First-principles data

crystal  symmetry  theory  shear modulus (Hill average) [GPa]  Young's modulus (Hill average) [GPa]  highest zone-centre vibration of the computed cell [cm⁻¹]  energy of mixing from PtBi2 and PtSb2 in the Pa-3 structure [meV/atom]  Poisson's ratio (Hill average)  longitudinal speed of sound in a polycrystal [km/s]
Pt4Bi3Sb5  R3  PET-OMat-S (machine-learned potential)  38.53  101.4  168.4  9.885  0.315  3.547